First-principles data

Ga2S3 (I41md) | r2SCAN+D3(BJ) (remark: doubtful: it includes the strain energy of another functional's geometry) | ΔHf: -0.9 eV/atom [measured: Ga2S3 (Cc): formation enthalpy = -516.3 kJ/mol (298 K)]
Mg6CrS8 (Fm-3m), neutral oxygen at an interstitial site, 30-atom host supercell | r²SCAN | density of states within about 0.4 eV of the Fermi energy: 0.391 states/eV per atom | spin polarisation near the Fermi level: 47.77 % | total spin moment per cell: 4.113 μB | max. atomic spin moment ms: 2.754 μB
TiNiGe, film with its surfaces parallel to the (110) planes, thickness ≈ 8 Å, indices referred to the ordered cell, Sn substituted for the outermost Ge | r²SCAN | density of states within about 0.2 eV of the Fermi energy: 0.505 states/eV per atom
La2AgZn4Ge3 (P-4m2), neutral zinc vacancy (site 1 of 3), 30-atom host supercell, chemical potentials taken from the elemental phases | r²SCAN (remark: doubtful) | energy of formation: 0.5 eV
Ga3Al4P2As5 (I-4m2), neutral phosphorus-on-gallium antisite (next to 2 As and 2 P), 28-atom host supercell | HSE | calculated widest band gap in the vicinity of the Fermi level: 0.640 eV | calculated HOMO-LUMO energy gap ΔEHL: 0.000 eV
SnSi2Ge3 (Pmm2), neutral germanium-on-tin antisite (site 1 of 2), 24-atom host supercell, chemical potentials taken from the elemental phases | HSE (remark: doubtful: it includes the strain energy of another functional's geometry) | energy of formation: -0.3 eV
V3CrMn (C2/c) | HSE | density of states within about 0.4 eV of the Fermi energy: 0.532 states/eV per atom
La6GeSe5 (C2/m) | GGA-PBEsol | ΔHf: -1.9 eV/atom
Pb2CdSe2Te (P-3m1), neutral Pb vacancy, 24-atom cell | HSE12 | calculated widest band gap in the vicinity of the Fermi level: 1.206 eV | calculated HOMO-LUMO energy gap ΔEHL: 0.154 eV
Ti4Ru2NiAl9 (P4mm), neutral titanium vacancy (site 4 of 4), 32-atom host supercell, chemical potentials taken from the elemental phases | PET-MAD-S 1.6 (machine-learned potential) | energy of formation: 2.1 eV
ordered HfTa1.5Nb1.5C4 (C2/m), carbon-site nitrogen (next to 1 Hf, 2 Nb and 3 Ta), N doping level: 12.5% | r2SCAN+SOC | density of states within about 0.4 eV of the Fermi energy: 0.280 states/eV per atom
Ga6AlAs5Sb2 (I-4m2), neutral arsenic-on-antimony antisite, 28-atom host supercell | HSE | calculated widest band gap in the vicinity of the Fermi level: 1.046 eV | calculated HOMO-LUMO energy gap ΔEHL: 1.046 eV
Sc4SnN2S (P-6m2) | LDA | density of states within about 0.4 eV of the Fermi energy: 0.349 states/eV per atom
Ta4N5 (I4/m), nitrogen-site arsenic (4-fold site), 1 out of 20 | MACE-MPA-0 (machine-learned potential) | ΔE_sub: 2.6 eV
SrBiBS4 (P-1), neutral S-on-Bi antisite, 28-atom cell | HSE (remark: doubtful) | calculated widest band gap in the vicinity of the Fermi level: 1.142 eV
Sr2GaSbP(100) surface (P21/m), film thickness 7.0 Å | mBEEF | work function: 3.0 eV
Ta2Co (I4/mcm) | rMS-RPBEl | density of states within about 0.4 eV of the Fermi energy: 0.904 states/eV per atom
RuRhAl2 (P4/mmm) | r²SCAN | bulk elastic modulus: 218 GPa
Ti5WZn2(100) surface (I4/mmm), film thickness 11.3 Å | r2SCAN+SOC | work function: 4.3 eV
WC-type NbN, niobium-site antimony, 1 out of 18 | HSE | ΔE_sub: 6.1 eV
ordered Mg0.5Zn0.5S0.75Se0.25 (R3m), zinc-site lithium (next to 4 S), 1 out of 8 | r²SCAN | ΔE_sub: 0.7 eV
ordered Hf0.5Zr0.5S0.75Se1.25 (Pm) | rVV10 | calculated widest band gap in the vicinity of the Fermi level: 0.419 eV | calculated HOMO-LUMO energy gap ΔEHL: 0.419 eV
NiCu2 (P-3m1) | PBEsol+DMFT | maximum dynamically screened moment of a d shell in the paramagnetic state: 0.192 μB | highest instantaneous on-site magnetic moment of the d electrons: 1.000 μB
LaPtAs, film with its surfaces parallel to the (110) planes, thickness ≈ 7 Å, indices referred to the ordered cell, Eu substituted for the outermost La | GGA-PBEsol | density of states within about 0.2 eV of the Fermi energy: 1.075 states/eV per atom | spin polarisation near the Fermi level: 62.78 % | max. atomic spin moment ms: 6.765 μB